Computed values

Crystal	Symmetry	System	Functional	Calculated band gap E$_g$ [eV]
trigonal CN$_4$Ti$_2$	P-3m1, no. 164	in the unit cell of Hf$_2$CN$_4$	PBEsol	0.7